| Formula | Space group | Case | Functional | Fe isomer shift relative to α-Fe [mm/s] | Fe Mössbauer ΔE_Q [mm/s] | Electric field gradient V_zz at Fe [×10²¹ V/m²] | (V_xx − V_yy)/V_zz at the Fe site |
|---|---|---|---|---|---|---|---|
| InFeCsH6 | P312, no. 149 | 57Fe Mössbauer spectroscopy | DFT-r2SCAN | 0.06 | 0.08 | 0.48 | 0.00 |